We ran r2SCAN on barium metasilicate (Pnma) and found that its magnetic moment per atom is 0.00 μB per atom. When Sc2Tc intermetallic (I4/mmm) is calculated with r2SCAN, the bulk modulus B_0 is 81 GPa.